DFT results

| compound | symmetry | functional | result |
|---|---|---|---|
| O₄Ra₂U | Pbam, no. 55 | r2SCAN+U | distance between the nearest uranium and oxygen atoms 2.18 Å; distance between the nearest radium and oxygen atoms 2.76 Å |
| Ru₂TaZr | P4/mmm, no. 123 | r²SCAN | mean atomic volume 16.5 A^3/atom |
| AlMgZr₃ | Cmcm, no. 63 | r²SCAN | σ_abs/V for a small spherical nanoparticle in water at λ = 400–700 nm 14 μm²/μm³; σ_abs/V for a small spherical nanoparticle in water at λ = 700–1350 nm 4.2 μm²/μm³ |
| CCoKO₇P | P1̄, no. 2 | r2SCAN+U | number of 3p electrons per phosphorus atom in filled states 1.0; barycentre of the filled part of the P 3p band referenced to the valence band edge Ev -5.10 eV; number of 2p electrons per oxygen atom in filled states 4.8; barycentre of the filled part of the O 2p band referenced to the valence band edge Ev -2.93 eV |